orthorhombic dicobalt carbide (Co<sub>2</sub>C) (Pnnm, no. 58), -1.5% biaxial strain in the (001) plane by r2SCAN meta-GGA => largest C–ligand distance in the first coordination shell 1.887 Å, (001) out-of-plane strain 1.367 %
ZrSi2C3 (Imm2), -3% uniaxial strain along [010] by HSE06 hybrid DFT => largest C–ligand distance in the first coordination shell 2.138 Å, mean transverse normal strain 1.074 %
W3VCN (Imm2), -3% biaxial strain in the (010) plane by r2SCAN meta-GGA => largest C–ligand distance in the first coordination shell 2.158 Å, (010) out-of-plane strain 1.361 %
orthorhombic carbon disulphide (CS<sub>2</sub>) (Cmce, no. 64), at 1.5 GPa by HSE06+D3 => largest C–ligand distance in the first coordination shell 1.541 Å, (V − V<sub>0</sub>)/V<sub>0</sub> -19.31 %
SiC (Cmmm) by r2SCAN+D3(BJ) => largest C–ligand distance in the first coordination shell 1.370 Å
monoclinic Ge<sub>5</sub>C (P2<sub>1</sub>, no. 4), +4.5% uniaxial strain along [010] by r2SCAN meta-GGA => largest C–ligand distance in the first coordination shell 2.172 Å, mean transverse normal strain -2.191 %
monoclinic Nb<sub>6</sub>C<sub>2</sub>ON<sub>3</sub> (Cm, no. 8), +1.2% biaxial strain in the (001) plane by r2SCAN meta-GGA => largest C–ligand distance in the first coordination shell 2.217 Å, (001) out-of-plane strain -0.836 %
monoclinic ordered Si<sub>1.5</sub>Ge<sub>0.5</sub>C<sub>3</sub> (Cm, no. 8), +0.75% biaxial strain in the (100) plane by HSE06 hybrid DFT => largest C–ligand distance in the first coordination shell 1.931 Å, (100) out-of-plane strain -0.306 %